When the reaction C2H5S2* + H* → ethanedithiol at a full inhibitor layer of 1,2-ethanedithiol (bound by ethanedithiol + NH2* → C2H5S2* + NH3; 3.4 per nm²) on amorphous Si3N4 with 4.3 NH2 and 4.3 NH per nm² (1.16 nm² cell) is calculated with transition-state theory on HSE06-D3(BJ)//r2SCAN+rVV10 (remark: r2SCAN+rVV10 missed its lab check on layers' densities and losses; a lower path may exist; its edge-sharing tetrahedra may be unusually reactive; one patch of a glass that a learned potential made; the products lie above the transition state; the reference surface relaxed to a lower form; the slab has a lower form; with estimated vibrations), the decadic logarithm of the rate constant for the forward step in s⁻¹ at 250 °C is -10.6.